Calculated properties

With DFT-r2SCAN, we obtain for an In atom (with a share of the trapped electrons; neighbours O at 2.08, 2.22, 2.25 and 2.56 Å; nearest metal Ga at 2.68 Å; 5.34 Å from the defect) at interstitial H (charge -1; as a hydroxyl; nearest metals Ga at 2.6 Å, Ga at 2.6 Å, Ga at 2.8 Å, Ga at 3.4 Å and Zn at 3.4 Å) in amorphous InGaZnO_x (In/Ga/Zn molar ratio 2/3/1) (remark: not checked against measurements; a learned potential made the glass; it may ionize in a larger cell; metals trap two of the electrons, and in HSE06 such forms are almost never as stable as charge +1; without the cell's charged background, about 0.2 eV higher per unit of positive charge; with the core hole its sign may differ) an initial-state In 1s binding-energy shift (relative to its element's mean in the defect-free film) of -0.12 eV and an initial-state In 1s binding-energy shift (relative to the same atom without the defect) of -0.49 eV. Calculations on a substitutional sodium impurity (Na_C) in C [No. 227] (charge -1, spin 1, about C2v symmetry, nucleus: C with 4 C at 1.52 to 1.55 Å, 2.25 Å from the atom with the most spin, mean of 4 alike) with DD-PBE0 on HSE06 geometries yield an isotropic ¹³C hyperfine coupling a of 19.8 MHz, an axial ¹³C hyperfine coupling b (A∥ = a + 2b) of 2.31 MHz and a net spin on the atom (in its Voronoi cell) of 0.037 electrons. Calculations on a top Ga atom (originally bonded to 3 N and 2 Cl) carrying 2 acac (the surface has 2 Cl fewer) on 3/4-ML Cl-covered GaN(0001) (ML = one Cl per top Ga) (1.05 nm² cell) with r2SCAN+rVV10 (remark: a state may be metastable; the polar slab has an unscreened field) yield a Bader charge of the Ga atom of 1.97 e, a total Bader charge of the ligands of -1.27 e, an outward displacement of the Ga atom of 3.34 Å, a length of the Ga atom's shortest bond to the surface of 2.36 Å and a number of the Ga atom's remaining bonds to the surface of 2. Calculations on *WF6 + *H → *WF5 + *HF on tetragonal WSi2(112), Si-terminated, with 7.2 H/nm² preadsorbed (1.24 nm² cell) with harmonic transition-state theory on rev-vdW-DF2 (remark: this method missed its lab check on clean surfaces' barriers; the layer rearranges into a higher form than its reference, and a lower one may exist; only an estimate, as no saddle converged; may be too fast, as any rise to the separated fragments isn't counted) yield a log10 of the forward rate constant in s⁻¹ (200 °C, per site at unit coverages) of -12.6, a log10 of the forward rate constant in s⁻¹ (300 °C, per site at unit coverages) of -7.7 and a log10 of the forward rate constant in s⁻¹ (400 °C, per site at unit coverages) of -4.2. Calculations on an O atom (bonded to 4 In at 2.10 to 2.62 Å) in amorphous InGaZnO_x (In/Ga/Zn molar ratio 4/1/1) (defect-free, quenched sample 6) with LAK on r2SCAN geometries (remark: such values missed their lab check; a learned potential made the glass) yield a quadrupole coupling C_Q of ¹⁷O of 1.75 MHz. Calculations on the band of the antisymmetric C-H stretch of CH3 bonded to Pt (2 modes per cell) at the reacting site after the step Pt(MeCp)Me3 → Pt(MeCp)Me2* + Me* on clean Mo(110) surface (1.1 nm² cell) with DFT-PBEsol (remark: other bonds also changed, which the equation doesn't show; the product may have lower forms) yield a mean length of the stretching bonds of 1.104 Å. Calculations on an ordered monolayer of the carboxylic acid C11H5F17O2 (R-COOH → RCOO* + ½ H2, R = 1H,1H,2H,2H-perfluorodecyl) on bare Ni(111) surface with r2SCAN+rVV10 on rev-vdW-DF2 geometries (remark: not checked against measurements; a small difference, which magnifies errors) yield a reaction energy per added molecule (on going from 2.40 to 2.75 per nm², negative if favourable) of -0.7 eV and a reaction energy per added molecule (on going from 2.75 to 3.21 per nm², negative if favourable) of -3.0 eV. Calculations on the removal of one surface atom as GaBr3(g) on Br/GaAs(110) with 5.9 Br atoms nm⁻² adsorbed on the originally clean surface (1.35 nm² cell) with RPBE//r2SCAN+rVV10 (remark: not checked against measurements; a rebuilt layer, which a real surface needn't reach; an upper bound) yield a removal energy (at the easiest site found, with any ligands taken from the surface) of 2.39 eV. With DFT-r2SCAN, we obtain for a substitutional niobium impurity at the nickel site (Nb_Ni) in Ni3Si [No. 221] a Bader charge of Nb of 1.18 e, a magnetic moment of Nb of 0 μB, a relaxation volume of 10.3 Å³, a shortest Nb-Ni distance of 2.50 Å and a shortest Nb-Si distance of 2.64 Å. With r2SCAN with HSE06 band edges, we obtain for silver in an interstitial position (Ag_i) in cubic Sc2O3 [No. 206] (in the growth that favours it most, with chemical potentials relative to the elements of 0 eV for Ag) (remark: a lower state may be missing; not checked against measurements) a formation energy with Fermi level at valence band top (charge +2) of 0.45 eV, a formation energy with Fermi level at valence band top (charge +1) of 1.62 eV, a formation energy with Fermi level at valence band top (charge 0) of 6.37 eV and a formation energy with Fermi level in mid gap of 4.47 eV. Calculations on an O atom (bonded to 4 Zn; 3.28 Å from the defect) at interstitial H (charge -1; as a hydroxyl; nearest metals Zn at 2.2 Å, Zn at 2.4 Å, Zn at 2.4 Å, Zn at 2.4 Å and Zn at 2.8 Å) in amorphous Ga-Zn oxide (Ga:Zn = 1:5) with LAK on r2SCAN geometries (remark: such values missed their lab check; a learned potential made the glass; it may ionize in a larger cell; metals trap two of the electrons, and in HSE06 such forms are almost never as stable as charge +1; includes a lasting rearrangement of the glass) yield a quadrupole coupling C_Q of ¹⁷O of -2.24 MHz. With optB88-vdW//rev-vdW-DF2, we obtain for the reaction Zr(MeCp)2(CH3)* → Zr(MeCp)(CH3)* + (MeCp)* on Si-terminated ZrSi2(021) (axes c < a < b) (remark: this method puts whole depositions too far uphill) a reaction energy (each species adsorbed separately) of -0.31 eV. Calculations on an O atom (neighbours Ga at 1.87 Å (which has 4 O), Ga at 1.91 Å (4 O), Ga at 2.01 Å (5 O), Zn at 2.37 Å (4 O); 2.94 Å from the defect) at an O vacancy (charge 0; the missing O was bonded to 1 Ga and 2 Zn; nearest metals Ga at 1.5 Å, Zn at 1.5 Å, Zn at 1.9 Å, Ga at 3.0 Å and Zn at 3.3 Å) in amorphous Ga-Zn oxide (Ga:Zn = 1:2) with DFT-r2SCAN (remark: such values missed their lab check; a learned potential made the glass) yield a quadrupole coupling C_Q of ¹⁷O of 2.49 MHz and a field-gradient asymmetry η of 0.54. With HISS, we obtain for an O vacancy plus H close to the interface between monoclinic-phase HfO2(001) and amorphous SiO2 (1.5 Å into the monoclinic HfO2 from interface 1) (remark: one site in one model; the passivant doesn't stay bonded at the defect; the defect moves or rebonds away from this site; its depth differs with its charge; the same calculation in HSE06 missed its lab check) a transition level above valence band of monoclinic HfO2 (+3/+1) of 3.70 eV. Calculations on the overall reaction 5 Ti[CH3CH(CH3)O]4(g) + 12 SiHCl3(g) → Ti5Si3(s) + 9 SiCl4(g) + 20 CH3C(CH3)O(g) + 16 H2(g) with r2SCAN+rVV10//rev-vdW-DF2 (remark: this method missed its lab check, putting depositions too far uphill) yield an electronic reaction energy of 32.59 eV, a reaction free energy with each gas at 1 bar (200 °C) of 9.45 eV, a reaction free energy with each gas at 1 bar (300 °C) of 5.41 eV and a reaction free energy with each gas at 1 bar (400 °C) of 1.37 eV. Calculations on thermal ALD of Cu on Cu(111) from [Cu(iPr-amd)]2, then chd (doses: 10 Pa for 2 s then 100 Pa for 10 s, with 5 s purges, chd: 1,3-cyclohexadiene, iPr-amd: N,N'-diisopropylacetamidinate) with a mean-field microkinetic model on rev-vdW-DF2 (worse than guessing on published processes) (remark: this model missed its lab check; the precursor already loosens a ligand as it lands; the model has no sink for the precursor's carbon, so any that stays limits growth; no sign that the precursor is stable) yield a highest temperature of the ALD window (scanned from 50 to 400 °C) of 75 °C. With RPBE//rev-vdW-DF2, we obtain for the reaction CH3OH* → CH3O* + H* on Ru(0001) precovered with 1.3 (Cp) per nm² (1.59 nm² cell) (remark: the clean surface's cell may differ in width) an energy of the transition state less that on the clean surface, both relative to the gas of -0.01 eV. With DFT-r2SCAN, we obtain for Se-substituted AlAs (F-43m, 1.56% Se occupancy on the As site, 3.4×10²⁰ cm⁻³) (periodic array of neutral dopants, at the undoped r2SCAN lattice, no spin-orbit coupling) (remark: the same calculation in HSE06 missed its lab check) a calculated change in the band gap on doping (between the host-like band edges) of -0.005 eV. Calculations on the gas-phase protolysis TiHBr3 + H2 → TiH2Br2 + HBr with collision-limit rate theory on r2SCAN-D4//ωB97X-D3(BJ) (remark: the same calculation in ωB97M-V missed its lab check on rates; no saddle was found, and the real rate may be far lower) yield a log10 of an upper bound on the rate constant in cm³ molecule⁻¹ s⁻¹ (100 °C, high-pressure limit) of -35.9, a log10 of an upper bound on the rate constant in cm³ molecule⁻¹ s⁻¹ (200 °C, high-pressure limit) of -29.9, a log10 of an upper bound on the rate constant in cm³ molecule⁻¹ s⁻¹ (300 °C, high-pressure limit) of -25.9 and a log10 of an upper bound on the rate constant in cm³ molecule⁻¹ s⁻¹ (400 °C, high-pressure limit) of -23.2. With DFT-r2SCAN, we obtain for S at the Ru(0001)/N-terminated wurtzite AlN(000-1) coincidence interface (one solute atom per 0.76 nm², matched at 4:3 surface cells, rotated by 30°, AlN strained by 0.5% and 0.5%) (remark: not checked against measurements; an idealized interface, with no sites tried inside the AlN) a free-surface segregation energy from a substitutional site in bulk Ru (negative if bound) (solute on the Ru fracture surface) of -4.79 eV. Calculations on the reaction AlH(CH3)2* → AlH(CH3)* + CH3* on Al/Ni-terminated NiAl(110) precovered with 2.4 dmap per nm² (1.64 nm² cell, dmap: 1-dimethylamino-2-propoxide) with optB88-vdW//rev-vdW-DF2 (remark: the same calculation in rev-vdW-DF2 missed its lab check on clean surfaces' barriers; the layer has a lower arrangement that the search missed; any barrier to entering the layer is left out) yield an energy of the transition state relative to the gas-phase reactant of -0.95 eV. With transition-state theory on PBEsol with r2SCAN+rVV10's prefactor, we obtain for a W adatom on Ta(100) (remark: the same calculation in r2SCAN+rVV10 missed its lab check on barriers; the prefactor is assumed, and may be tenfold off) a rate per path of exchange with a surface atom (25 °C) of 1e-22 s⁻¹, a rate per path of exchange with a surface atom (100 °C) of 8.4e-16 s⁻¹, a rate per path of exchange with a surface atom (250 °C) of 6.6e-08 s⁻¹ and a rate per path of exchange with a surface atom (400 °C) of 0.0016 s⁻¹. Calculations on a free-standing (101) slab, 0.37 nm thick, of CuAl2 [No. 140] (6 atomic layers, both faces Al-terminated and cut 0.34 Å above the next Cu layer, 300 K, current along [010]) with DFT-r2SCAN (remark: not checked against measurements) yield a ballistic conductance per width (Fermi level shifted by +0.2 eV) of 3.71 G₀/nm. With DFT-HSE06, we obtain for interstitial O near the interface of SiO2 on 4H-SiC(1-100) (0.0 Å into the 4H-SiC from interface 2, bonded to 1 C + 1 Si at charge +1, bonded to 2 Si at charge -2) (remark: one site in one model; its rebonding leaves an atom further out short of a bond; its depth differs with its charge; this method missed its lab check) an isotropic C-13 hyperfine coupling of the atom with the most spin (charge state -1) of 108.3 MHz.